First-principles data

## PbLa2GeW2O12 [C2/c], temperature: 300
Boltzmann equation in PET-MAD, on a structure that the potential relaxed and DFT didn't results
mean relative phonon linewidth at 300 K (BTE, machine-learning potential): 8.88 %

## SrBr2 [P4/n], temperature: 300
Boltzmann equation in PET-MAD, on a structure that the potential relaxed and DFT didn't results
mean relative phonon linewidth at 300 K (BTE, machine-learning potential): 8.80 %

## NiCs3O3 [P21/c, #14], temperature: 300
Boltzmann equation in PET-OMat, on a structure that the potential relaxed and DFT didn't results
mean relative phonon linewidth at 300 K (BTE, machine-learning potential): 8.78 %

## Tl2GeTe4 [Pnma, #62], temperature: 300
Boltzmann equation in PET-MAD, on a structure that the potential relaxed and DFT didn't results
mean relative phonon linewidth at 300 K (BTE, machine-learning potential): 9.72 %